DFT results

1. Ti5Te4 (I4/m), Gd substituting for Ti (12-fold site), 1 in 15: GGA-PBEsol lattice constant a 10.23 Å, lattice constant c 3.631 Å, mean distance from the doped site to its 12 nearest neighbours 3.008 Å, change in volume per atom 2.179 %
2. Rb2TaF2Br4 (110) (C2/m, No. 12), thickness t = 11.9 Å: PET-MAD-S 1.6 (machine-learned potential) surface energy 0.08 J/m2
3. TaVPt2 (C2/m, No. 12): SevenNet-0 (machine-learned potential) shear modulus (Hill average) 31.60 GPa, Young's modulus (Hill average) 90.82 GPa, highest zone-centre vibration of the computed cell 258.4 cm⁻¹, energy of mixing from VPt and TaPt in the Pmma structure -61.55 meV/atom, Poisson's ratio (Hill average) 0.437, longitudinal speed of sound in a polycrystal 4.149 km/s
4. hR24-WB3 (R-3m), C substituting for B, 1 in 24: r²SCAN lattice constant a 5.167 Å, lattice constant c 9.444 Å, mean distance from the doped site to its 3 nearest neighbours 1.656 Å, change in volume per atom -0.403 %
5. YCu2Ga2 (I4/mmm), neutral Y vacancy, 25-atom cell: HSE density of states within about 0.4 eV of the Fermi level 0.396 states/eV per atom
6. Ba2CuSn3 (Fmmm, No. 69), neutral barium vacancy defect (VBa) (next to 4 Cu and 8 Sn), 24 atoms per supercell, pure elements as reference: SOGGA (remark: doubtful: it includes the strain energy of another functional's geometry) formation energy 3.52 eV
7. LaYGa2Al2 (11-20) (P-3m1, No. 164), thickness t = 8.6 Å: PET-MAD-S 1.6 (machine-learned potential) surface energy 1.37 J/m2
8. Ti5Ru6Al (Immm), neutral H interstitial, 24-atom cell, from the pure elements: MS-PBEl (remark: doubtful: it includes the strain energy of another functional's geometry) formation energy 0.37 eV
9. CuSO4 (P-42c), (101) surface, 11.8 Å film: GGA-PBEsol surface energy 0.06 J/m2
10. Co2Ni8Zn (100) (C2/m, No. 12), thickness t = 18.2 Å: r²SCAN net magnetic moment 0.82 μB/atom
11. Mo3Ru2Ni (P-6m2, No. 187): GGA-PBEsol (remark: without LO-TO splitting) highest zone-center phonon frequency 253 cm-1
12. Hf3Ru2Ga (P4/mmm, No. 123): r²SCAN+SOC calculated band gap 0.00 eV